Simulation summary

| Formula | Theory | Remark | Base-10 logarithm of the forward reaction rate constant in s⁻¹ at 200 °C | Base-10 logarithm of the forward reaction rate constant in s⁻¹ at 300 °C | Base-10 logarithm of the forward reaction rate constant in s⁻¹ at 400 °C | log₁₀(k_−1/s⁻¹), reverse step, per site with θ = 1 for each reacting adsorbate, T = 300 °C |
|---|---|---|---|---|---|---|
| H-transfer step from adsorbed CH3C(CH)NH2 to the Co(0001) surface, CH3C(CH)NH2* → CH3C(C)NH2* + H* | harmonic transition-state theory on optB88-vdW//rev-vdW-DF2 | the same calculation in rev-vdW-DF2 missed its lab check on barriers | 9.1 | 9.9 | 10.4 | 8.5 |